First-principles data

[B3LYP-D4/C-PCM] intermediate 1 for oxidative attack of H2O2 on the Si-Sn bond of SiH2(OH)-SnH3 (SiGeSn model cluster) in aqueous solution, 3 further explicit waters, etchant at 1 mol/L, multistep oxidation; at this point: adduct: silicon–tin separation along the bond to the leaving group = 2.637 Å
[PBE0-D3(BJ)/SMD//B3LYP-D4] Ge-O bond breaking by H3PO4(aq) in GeO2 modeled as a Ge(OH)3-OGe(OH)3 cluster, microsolvated by 6 extra waters, 1 mol/L etchant, associative route (remark: this method missed its lab check; in ωB97M-V/SMD it lies below a neighboring minimum, so is no barrier from that side): Gibbs free energy change from the isolated reactants to the second transition state (hydrogen transfer) at 25 °C = 24.6 kJ/mol
[ωB97M-V/C-PCM//B3LYP-D4] aqueous cleavage of the Si-O bond of SiF-O at a bridgehead of the cage Si(OSiH2O)3SiH (a cluster model of SiO2) by HF with H3O⁺, 3 extra explicit H2O, [preassociated etchant] = 1 M, associative mechanism (remark: this method missed its lab check; the change with temperature is unreliable): log10 of the reaction rate per bond in 1/s from the Eyring equation at 80 °C with the preassociated etchant complex at 1 M = -1.9
[r2SCAN] TiO2 in I41/amd, anatase structure, in shear on (010) along [100], other stresses relaxed (remark: past the first instability in r2SCAN): d_min(Ti–O) at peak stress (neighbor pairs of the unstrained lattice) = 1.85 Å, longest Ti-O distance at maximum stress among pairs that are neighbours in the undeformed lattice = 2.14 Å